First-principles data

| crystal | space group | case | method | remark | work function [eV] |
|---|---|---|---|---|---|
| Ta4C2SbAs | P-6m2 | (11-20) surface, 8.3 Å film | HSE12s | - | 4.3 |
| hexagonal VGe2 (vanadium digermanide) | P6_222 | (11-20) facet, 8.7-Å-thick slab | r2SCAN+D3(BJ)-ATM | - | 4.3 |
| Ca2MgPt2 | - | (100) film, thickness ≈ 9 Å, Cd substituted for the outermost Ca | PBEsol | - | 3.9 |
| monoclinic ZrTiSiGe | Pm | (010) facet, 5.5-Å-thick slab | PBEsol | - | 3.9 |
| Zr2TaSe6 | - | neutral antisite Ta on the Zr sublattice in a sheet, supercell of 36 atoms | HSE06 | - | 5.1 |
| hexagonal CaAu3Zn3 | P6_3/m | (0001) facet, 4.2-Å-thick slab | r2SCAN | doubtful | 3.6 |
| cubic AgCd | Pm-3m | (110) facet, 14.1-Å-thick slab | r2SCAN+rVV10 | doubtful: the cells may differ in a second way, such as a distortion that only some of them made, so their differences needn't come from the stated change | 4.4 |
| hexagonal Al5Si | P-62m | (10-10) facet, 4.2-Å-thick slab | r2SCAN+rVV10 | - | 4.2 |
| Rh4Co | R-3m | (11-20) surface, 6.6 Å film | r2SCAN+rVV10 | - | 4.5 |
| W4MoSi10 | C2/m | (001) surface, 14.8 Å film | r2SCAN | - | 5.1 |
| TaCo2NiSi5 | - | (11-20) film, thickness ≈ 8 Å, indices referred to the ordered cell | PBEsol | - | 4.8 |
| tetragonal V8Mo | I4/mmm | (101) facet, 5.6-Å-thick slab | HSE06 | - | 3.7 |